At the DFT-HSE06 level, Mn3S4Se2 (space group P21/c, No. 14) shows a calculated direct band gap of 1.92 eV.

According to DFT-r2SCAN, Gd4Te7 (space group P-42m, No. 111) has a volume of 31.0 A^3/atom.

According to DFT-r2SCAN, B2Co3Ga2 (space group Cmmm, No. 65) has a density ρ of 8.17 g cm⁻³, a ΔE vs. competing phases of 131 meV/atom, an atomization energy per atom of 4.73 eV per atom and a DOS at the Fermi level of 0.32 per eV per atom.

At the DFT-r2SCAN level, rock-salt NaCl (space group Fm-3m) shows a net magnetic moment μ of 0.00 μB per atom.

At the derived from the RPA on the volume (on r2SCAN's orbitals) level, B2N3Th3 (space group Cmmm, No. 65) shows a RPA partial density of Th of 10.04 g cm⁻³.

According to DFT-r2SCAN, As4BeCaSi2 (space group I-4, No. 82) has a G of 14 GPa and a modulus of elasticity of 40 GPa.

According to PBEsol+DMFT at 600 K with a fixed double counting, paramagnetic, γ2-Al8Mn5 (space group R3m, No. 160) has a paramagnetic DMFT band gap of 0.0 eV, a maximum root-mean-square z component of the instantaneous local moment in DMFT of 2.87 μ_B and a maximum single-axis long-lived local moment of the paramagnetic phase from DMFT of 2.31 μ_B.

According to r2SCAN+U, Ca2VO4 (space group Pbam) has a volume of 11.9 A^3/atom.

According to r2SCAN+rVV10, Mn3NaS6 (space group P-3m1, No. 164) has a maximum magnetic moment on an individual atom of 3.41 μ_B, a μ_0M of 0.65 T, an unsigned degree of spin polarisation at E_F of 100 % and a min(E_non-FM) − E_FM of 6 meV per magnetic atom.

According to DFT-HSE06, ZrSn2O6 (space group P-31m) has a calculated VBM–CBM gap of 5.02 eV.

According to DFT-r2SCAN, the (110) Cu3NbO4 surface (space group I-42m, No. 121) has an ionisation energy of 5.55 eV.

At the DFT-r2SCAN level, CoO5RuSr (space group P21/c, No. 14) shows a bulk modulus K of 117 GPa.